DFT results

At the PET-OMat-S (machine-learned potential) level, ordered InP0.75Sb0.25 (space group #160) shows a volume per atom of 28.8 A^3/atom.
According to HSE06, ordered Sn0.25Si0.75 (space group #59) (-1.5% biaxial strain in the (010) plane) has a volume per atom of 22.8 A^3/atom.